Calculated properties

formula & case & method & remark & Arrhenius desorption energy E$_{des}$ of the gaseous product, T = 250 °C [eV] & common logarithm of k$_{des}$ in s⁻¹ for the volatile product at 250 °C \\
\hline
β-Si3N4(0001) with 6.0 OH and 6.0 NH per nm², carrying the product of O-H* + Mo(C6H6)2 → O-Mo(C6H6)(C6H6·H)* & reaction Mo(C6H6)(C6H6·H)* + H2 → Mo(C6H6·H)(H2)* + C6H6 (with the co-reactant's H-H bond parted), 1.50 nm² surface unit cell, gas-phase pressure of 10 Pa & transition-state theory on HSE06-D3(BJ)//r2SCAN+rVV10 & not checked against measurements; the slab has a lower form & 0.31 & 11.8 \\
a-HfO$_2$ with 6.7 F/nm² & reaction Mo(CO)6 → Mo(CO)5* + CO, 1.19 nm² surface unit cell, gas-phase pressure of 10 Pa & transition-state theory on optB88-vdW//r2SCAN+rVV10 & not checked against measurements; one patch of a glass that a learned potential made; the slab has a lower form & 0.36 & 12.0 \\
methylated amorphous SiO2 (a model of SiOCH), with 2.8 Si-CH3 and 1.4 OH per nm², carrying the product of O-H* + Mo(cht)(CO)3 → O-Mo(CO)3(cht·H)* & reaction Mo(CO)3(cht·H)* + H2 → MoH(CO)3* + cht·H2, 1.45 nm² surface unit cell, gas-phase pressure of 10 Pa & transition-state theory on HSE06-D3(BJ)//r2SCAN+rVV10 & not checked against measurements; one patch of a glass that a learned potential made; the precursor's own reaction is doubtful; the slab may have a lower form; with estimated vibrations & 0.92 & 10.7 \\